First-principles data

Calculations on Cr on Hf's site in monoclinic HfO2 (P21/c) (net spin 2 μB at charge 0 and 3 μB at charge -1) with hybrid DFT (HSE06) (remark: such barriers missed their lab check, and real ones can be far lower) yield a classical barrier for electron capture at charge state 0 (configuration-coordinate diagram) of 1.65 eV and a Marcus electron-capture barrier, q = 0 of 2.06 eV.